{"compound": "elementary step CCCHCHC(C)CC* + * → CHCHCC* + CCCC* on Ru(101̄5)", "method": "r2SCAN+rVV10//rev-vdW-DF2", "remark": "the same calculation in rev-vdW-DF2 missed its lab check", "activation energy from the adsorbed reactant [eV]": 1.38}